DFT results

According to DFT (PBEsol), CoFe2Pd (P4/mmm) has an atomic volume of 12.1 Å^3/atom.
According to MACE-MPA-0 (machine-learned potential), O9Sn2Sr3Zr (Pmm2) (remark: without LO-TO splitting) has a top zone-centre optical mode of 734 cm⁻¹.